Calculated properties

Crystal; Space group; Theory; Mass per unit volume [g/cm^3]
AgBiSeS; P63mc; r²SCAN+rVV10; 6.89